DFT results

## the reaction MoO2(acac)2* → MoO2(acac)* + acac* on Mo(321) precovered with 9.0 NH per nm², 1.67 nm² cell, acac: acetylacetonate
harmonic transition-state theory on RPBE//rev-vdW-DF2 results
remark: the layer rearranges into a higher form than its reference, and a lower one may exist; the barrier may be far too high, as the path may not begin at the reactant's lowest pose; the surface itself rearranges; the search may have missed a lower arrangement of the layer; only an estimate, as no saddle converged; may be too fast, as any rise to the separated fragments isn't counted
log10 of the forward rate coefficient in s⁻¹ at 200 °C: -2.6
log10 of the forward rate coefficient in s⁻¹ at 300 °C: 0.2
log10 of the forward rate coefficient in s⁻¹ at 400 °C: 2.1

## H interstitial in amorphous In-Ti-O (In:Ti = 5:1), sample #5, 155 atoms
DD-PBE0 + transition-state theory with r2SCAN prefactors results
remark: a learned potential made the glass; the activation energy is too high, to judge by measurements on In-Ga-Zn oxides
activation energy of the defect diffusion coefficient, charge +1, 100–400 °C: 1.28 eV
common logarithm of the pre-exponential diffusion constant D₀ in cm² s⁻¹, charge state +1, 100 to 400 °C: -0.8